The 121Sb Mössbauer spectrum of Sr2Pd3Sb2 (P2_1/c, no. 14) was studied in r²SCAN+rVV10, where its isomer shift against InSb (Sb) equals 1.42 mm/s, its quadrupole coupling (Sb) equals -10.34 mm/s, its field gradient Vzz (Sb) equals 23.6 ×10²¹ V/m² and its field gradient's asymmetry (Sb) equals 0.30.